TASK run on extra oxygen atom in an interstitial position near the SiO2/SiC(11-20) boundary (4H polytype), 7.4 Å into the 4H-SiC from interface 2, bonded to 1 C + 2 Si at charge +2, bonded to 4 Si at charge -2 (remark: one site in one model; its depth differs with its charge; the same calculation in HSE06 missed its lab check) finished: transition level above valence band of 4H-SiC (0/-2) = 2.18 eV
DFT-HSE06 run on silicon substituted for carbon near the interface of Al2O3 with the (0001) face of 4H-SiC, 3.2 Å into the 4H-SiC from interface 2, the C face, (000-1), of 4H-SiC against Al2O3, at a site bonded to 4 Si (remark: one site in one model; this method missed its lab check) finished: transition level above valence band of 4H-SiC (+1/0) = 0.35 eV, transition level below conduction band of 4H-SiC (+1/0) = 2.78 eV, transition level above valence band of amorphous Al2O3 (+1/0) = 2.86 eV, transition level below conduction band of amorphous Al2O3 (+1/0) = 2.57 eV, transition level above valence band of 4H-SiC (0/-2) = 2.39 eV, transition level below conduction band of 4H-SiC (0/-2) = 0.74 eV